Formula	Space group	System	Theory	Remark	Result
Au2AgSn4(10-11) surface	R-3m, no. 166	3.9-Å-thick slab	PBEsol	-	work function Φ 4.38 eV
Na2LiWO3F3	R3, no. 146	-	PET-MAD-S 1.6 (machine-learned potential)	-	bulk modulus K 54 GPa
W2Mo2S5Te3	P3m1, no. 156	Sb_Te (site 3 of 3), 1 out of 9	rev-vdW-DF2	doubtful	total magnetization of the cell 0.429 μ_B; maximum spin magnetic moment on a single atom 0.071 μ_B
Y2BiSbO8	Cmmm, no. 65	-	r2SCAN+rVV10	-	calculated energy band gap 0.94 eV